r²SCAN+rVV10 run on SnZnLiSbO6 in R3 finished: hole DOS mass = 5.75 mₑ, smallest vertical gap to the next band up among states near the conduction band edge = 4.34 eV, minimum directional electron effective mass = 0.30 mₑ, maximum directional electron effective mass = 0.32 mₑ, splitting between the lowest and next conduction bands at the conduction band minimum = 4.45 eV, minimum eigenvalue of the hole effective-mass tensor = 2.84 mₑ